Computed values

crystal, case, functional, remark, quadrupole coupling C_Q of ¹⁷O [MHz], field-gradient asymmetry η
low-density amorphous InGaZnO₄ (5.53 g/cm³), "O atom (bonded to 1 In, 1 Ga and 2 Zn; to 1 Ga and 2 Zn without the defect; 3.70 Å from the defect) at an O vacancy (charge +2; the missing O was bonded to 2 In and 2 Zn; nearest metals In at 2.0 Å, Zn at 2.5 Å, In at 2.6 Å, Zn at 3.1 Å and Zn at 3.3 Å)", DFT (r2SCAN), "such values missed their lab check; a learned potential made the glass; includes a lasting rearrangement of the glass; the sign means little, as η is near 1", -3.08, 1